Simulation summary

Q: What does r2SCAN give for BaIn₂RuO₆ in P6₃/mmc, hexagonal?
A: The V/N is 15 Å³/atom.

Q: What does r2SCAN+rVV10 give for YMg₂O₂(PO₄) in C2, monoclinic?
A: The V/N is 12 Å³/atom.

Q: What does r2SCAN give for WNiRu in Amm2, orthorhombic?
A: The V/N is 13 Å³/atom.

Q: What does r2SCAN give for CdGeBi2 in I-42d?
A: The V/N is 35 Å³/atom.